With DFT (PBE), we obtain for monoclinic SnPbSTe in Pm, No. 6 (3 + 3 superlattice) an avg. NN distance (Pb) of 2.809 angstrom and an avg. NN distance (Sn) of 2.725 angstrom.